formula; system; theory; remark; result
α-cristobalite SiO2(101) with 4.9 single silanols per nm²; "reaction O-SiH(OH)2* + H2O → O-Si(OH)3* + H2 (co-reactant's ligand exchange; following O-H* + SiH(NMe2)3 → O-SiH(NMe2)2* + HNMe2 and then O-SiH(NMe2)2* + H2O → O-SiH(NMe2)(OH)* + HNMe2 and then O-SiH(NMe2)(OH)* + H2O → O-SiH(OH)2* + HNMe2; the grafted Si is bonded to one O of the surface), 1.63 nm² cell"; rev-vdW-DF2//r2SCAN+rVV10; not checked against measurements; "reactant Ead (negative for exothermic adsorption) -0.71 eV; energy of reaction ΔEr (reactants and products both separated) -0.83 eV; net energy change from isolated reactants to isolated products at the most favorable site examined -0.97 eV; reaction energy ΔEr before product desorption, referenced to the separated reactants -0.93 eV; energy cost of releasing the product molecule from the surface into the gas phase 0.10 eV"
mono-Cl-terminated Si(111), one Cl per top-layer Si; "etch step Cl(g) → Cl (on the site's own Si), with the surface's Si-Si and Si-Si (the named bond) parted, and Si-Cl formed (the first reaction of Cl• near the Si-Si back bond of (*Si)2SiCl2; once the site has reacted with 1 Cl2), 1.15 nm² cell"; RPBE//r2SCAN+rVV10; "not checked against measurements; an adsorbed atom starts beneath the surface; includes the strain of a crowded layer; without the halogen atom's spin-orbit coupling"; binding energy of the reactant on the surface before reaction (negative if bound) -0.22 eV
β-ZrF4(-111); ligand transfer F* + HCOOH → HCOO* + HF, which hands HCOO to a top Zr atom (originally bonded to 6 F), 1.80 nm² cell; ωB97M-V//r2SCAN+rVV10; not checked against measurements; "binding energy of the reactant on the surface before reaction (negative if bound) -1.27 eV; ΔE from separated reactants to adsorbed products, prior to desorption 0.31 eV; ΔEr between separated reactants and separated products, surface in its lowest-lying structure found 0.07 eV"
otherwise clean InP(110) surface; "reaction AsH2C(CH3)3(g) + Cl* → AsHC(CH3)3* + HCl(g) (exchange with a surface group; the molecule's H atom bonds to the surface group's Cl atom, and the rest of the molecule stays on the surface) at a surface In atom, a neighbouring P bears H, 1.47 nm² cell"; RPBE//r2SCAN+rVV10; not checked against measurements; "pre-reaction adsorption energy, negative when bound -0.21 eV; E_rxn (separated products vs. separated reactants) 0.99 eV"
β-Si3N4(0001) with 6.0 NH2 and 6.0 NH per nm²; "reaction Si-N-H* + BCl3 → Si-N-BCl2* + HCl (next cycle's ligand exchange; following N-H* + SiCl4 → N-SiCl3* + HCl and then N-SiCl3* + NH3 → N-SiCl2(NH2)* + HCl and then N-SiCl2(NH2)* + NH3 → N-SiCl(NH2)2* + HCl and then N-SiCl(NH2)2* + NH3 → N-Si(NH2)3* + HCl; the grafted Si is bonded to one NH of the surface), 1.50 nm² cell"; HSE06-D3(BJ)//r2SCAN+rVV10 with a CCSD(T) cluster correction; not checked against measurements; "reactant Ead (negative for exothermic adsorption) -1.82 eV; energy of reaction ΔEr (reactants and products both separated) -0.71 eV; reaction energy ΔEr before product desorption, referenced to the separated reactants -0.96 eV; energy cost of releasing the product molecule from the surface into the gas phase 0.24 eV"
H-covered GaN(000-1); reaction SiH2(g) + H* → SiH3* (insertion in a surface bond) at a surface N atom, H on three top atoms in four, 1.05 nm² cell; HSE06-D3(BJ)//r2SCAN+rVV10; "not checked against measurements; a structure isn't fully relaxed"; "pre-reaction adsorption energy, negative when bound -2.97 eV; reaction energy relative to the separated reactants -3.25 eV"
clean TiO2(110) (rutile); ligand transfer O* + Hhfac → O-H* + hfac*, which hands hfac to a top Ti atom (originally bonded to 5 O), 1.15 nm² cell; HSE06-D3(BJ)//r2SCAN+rVV10; "not checked against measurements; sensitive to the slab's thickness"; "binding energy of the reactant on the surface before reaction (negative if bound) -1.21 eV; reaction energy from the separated reactants to the product -1.32 eV; ΔE_rxn from separated reactants to product, lowest-energy surface structure found -2.19 eV"
MgF2(110); ligand transfer F* + SiCl4 → Cl* + SiFCl3, which hands Cl to a top Mg atom (originally bonded to 5 F), 1.58 nm² cell; RPBE//r2SCAN+rVV10; not checked against measurements; "binding energy of the reactant on the surface before reaction (negative if bound) 0.23 eV; ΔE from separated reactants to adsorbed products, prior to desorption 0.88 eV"
Ge(111), with one H on each top Ge atom; "etch step Br2(g) → Br (on a further Ge and a further Ge) + Br (on a further H), with the surface's Ge-Ge and Ge-H parted, which frees HBr (the first reaction of Br2 near the Ge-Ge back bond of (*Ge)GeBr3; once the site has reacted with 2 HBr), 1.25 nm² cell"; HSE06-D3(BJ)//r2SCAN+rVV10; not checked against measurements; "binding energy of the reactant on the surface before reaction (negative if bound) -0.50 eV; reaction energy from the separated reactants to the product 0.06 eV"
CdF2(111); ligand transfer F* + AlCl(CH3)2 → Cl* + AlF(CH3)2, which hands Cl to a top Cd atom (originally bonded to 7 F), 1.50 nm² cell; RPBE//r2SCAN+rVV10; not checked against measurements; "binding energy of the reactant on the surface before reaction (negative if bound) -0.74 eV; reaction energy at infinite separation of both reactants and products -0.74 eV"
hydroxylated m-HfO2(-111) (2.3 terminal OH nm⁻², 2.3 bridging OH nm⁻²); reaction W(CO)6 → W(CO)5* + CO (neutral ligand's displacement), 1.31 nm² cell; ωB97M-V//r2SCAN+rVV10; "not checked against measurements; a more strongly bound state lies off this path"; pre-reaction adsorption energy, negative when bound -0.97 eV
clean In0.5Ga0.5As(110); etch step HBr(g) → Br (on 1 In) + H (on 1 As) (HBr splitting its H-Br bond, starting over In and As), 1.46 nm² cell; r2SCAN+rVV10; "not checked against measurements; the alloy is an ordered stand-in"; "initial-state adsorption energy Ead (negative for binding) -0.42 eV; reaction energy from separated reactants to product -1.35 eV; ΔE of the same dissociation, separated reactants to lowest-energy product found, bonding not necessarily as in the equation -1.47 eV"